* InBNP in R3m: PBE+D3(BJ) second-order elastic constant C$_{44}$ 51.84 GPa
* HfZrTi2O8 in Cmm2: GW (G0W0 from PBEsol) computed lowest direct band-gap energy E$_{dir}$ 4.081 eV
* ordered Sn$_{0.5}$Ge$_{0.5}$SSe in Pm, +1.6% axial strain in the [001] direction: PET-OMAD-S+D3(BJ) (machine-learned potential) (remark: without LO-TO splitting) highest-frequency Γ mode without LO–TO splitting 322 cm⁻¹
* yttrium scandium indium nitride YScInN$_{3}$ in P3m1, applied [11$\bar{2}$0]–[0001] shear of +3.6%: DFT-r2SCAN (remark: doubtful) direction-averaged hole mass m$_{h}$ (harmonic mean) 0.524 m_0
* TaSi2C3 in Imm2, +2% biaxial strain in the (001) plane: rev-vdW-DF2 volume 11.9 Å3/atom
* K2LaAlTe4 in C2/m: DFT-PBEsol volume 33.9 Å3/atom
* AgSrAsS$_{3}$ in Cc: SCAN (remark: doubtful) direction-averaged hole mass m$_{h}$ (harmonic mean) 2.130 m_0
* scandium indium nitride Sc$_{6}$InN$_{7}$ in C2/m: DFT-PBE volume 11.7 Å3/atom
* TiWRu$_{2}$ intermetallic in P4/mmm: DFT-PBE DOS within ~0.2 eV of E$_{F}$ 0.684 states/eV per atom, mean Fermi speed 4.761 10⁵ m/s
* Fe$_{2}$CoNi intermetallic in Imm2: r²SCAN+rVV10 computed bandgap 0.00 eV
* tin scandium tantalum oxide Sn$_{2}$ScTaO$_{6}$ in Fm$\bar{3}$m, at 20 gigapascals: DFT-HSE06 computed lowest direct band-gap energy E$_{dir}$ 2.650 eV
* indium selenide InSe, free-standing 2D crystal, under an in-plane biaxial strain of +2%: PET-OMat-S (machine-learned potential) (remark: without LO-TO splitting) highest-frequency Γ mode without LO–TO splitting 207 cm⁻¹
* δ′-NbN, starting from the NiAs-type structure: DFT-r2SCAN DOS within ~0.2 eV of E$_{F}$ 0.291 states/eV per atom, mean Fermi speed 4.178 10⁵ m/s
* platinum lead antimonide Pt$_{6}$PbSb in P4/mmm, -1.5% axial strain in the [110] direction: RPBE volume 17.7 Å3/atom
* rock-salt ZrN in Fm-3m, -0.8% uniaxial strain along [110]: DFT-PBEsol computed bandgap 0.00 eV; vs experiment: unstrained ZrN (NaCl type, Fm-3m): band gap 0 eV (a metal, no gap)
* barium indium tantalum oxide Ba$_{2}$InTaO$_{6}$ in P4/mmm: DFT-PBE ΔH$_{f}$ -2.63 eV/atom